## cubic cesium calcium hydride (CsCaH<sub>3</sub>) [Pm-3m, #221]
r²SCAN+D4 results
harmonic mean of the directional hole effective masses: 0.924 m0

## tungsten zirconium titanium sulfide WZrTiS<sub>6</sub>, 2D form
HSE results
calculated energy gap: 0.00 eV

## monoclinic Sn<sub>4</sub>GeSi<sub>7</sub> [Cm, #8]
DFT-LDA results
E<sub>f</sub>: 0.16 eV per atom

## Tl2MgZnH6 [Fm-3m]
PET-OMat-S (machine-learned potential) results
E<sub>f</sub>: 0.16 eV per atom

## LuNi4Sn [F-43m], +0.5% biaxial strain in the (001) plane
GGA-PBE results
density: 10.17 g/cm3
average distance from each atom to its closest neighbor: 2.611 Å
minimum first-shell distance around Ni: 2.471 Å
longest Ni–neighbour distance in the first coordination sphere: 2.489 Å
lattice strain Δd/d<sub>0</sub> of the (001) planes: -0.597 %

## tetragonal strontium zinc ruthenium oxide SrZnRuO<sub>4</sub> [I4mm, #107]
MACE-MPA-0 (machine-learned potential) results
E<sub>f</sub>: -1.51 eV per atom

## orthorhombic CFTS (Cu<sub>2</sub>FeSnS<sub>4</sub>) [Fmm2, #42], uniaxially strained by +1% along [100]
GGA-PBEsol results
maximum atom-resolved spin moment: 2.987 Bohr magnetons
E(ε) − E(0): 0.455 meV atom⁻¹
uniaxial stress (tension positive): 0.827 GPa

## monoclinic chromium iron boride CrFeB<sub>8</sub> [C2/m, #12]
GGA-PBE results
atomic volume: 7.4 Å3/atom

## triclinic strontium manganese fluoride Sr<sub>2</sub>Mn<sub>7</sub>F<sub>18</sub> [P-1, #2]
r²SCAN results
calculated lowest unoccupied minus highest occupied band energy on the Brillouin-zone sampling grid (can exceed the band gap, 0 if smaller than 0.1 eV): 3.11 eV

## trigonal Rb<sub>2</sub>V<sub>2</sub>Sb<sub>2</sub>O<sub>7</sub> [P-3m1, #164]
PBE+U results
maximum atom-resolved spin moment: 1.830 Bohr magnetons

## hexagonal cobalt germanide Co<sub>3</sub>Ge<sub>2</sub> [P-6m2, #187]
DFT-LDA results
magnetic moment per atom: 0.30 μ_B/atom

## trigonal magnesium zinc oxide MgZnO<sub>2</sub> [P3m1, #156], uniaxially strained by -1.6% along [0001]
GGA-PBE results
E(ε) − E(0): 1.192 meV atom⁻¹
uniaxial stress (tension positive): -1.756 GPa